## α-quartz SiO2(10-10) with 7.6 vicinal silanols per nm², Cl atom (bonded to Al; accepting an H bond from O) of intact adsorbed AlMe2Cl, coverage 0.76 per nm²
r2SCAN+rVV10 results
d(Cl–Al): 2.20 Å
H···A hydrogen-bond length (accepted from O): 2.08 Å
perpendicular height above the outermost heavy atom of the adsorbate-free substrate: 2.3 Å

## monoclinic hafnium oxide, Lu-Cu pair ($\mathrm{Lu_{Hf}}$–$\mathrm{Cu_{i}}$), charge +1, spin 1/2, about C1 symmetry, nucleus: O with 1 Cu at 1.92 Å and 3 Hf at 2.14 to 2.21 Å, 1.92 Å from the atom with the most spin
r2SCAN on HSE06 geometries results
¹⁷O quadrupole coupling constant: -3.41 MHz
Voronoi spin population of the atom: 0.104 electrons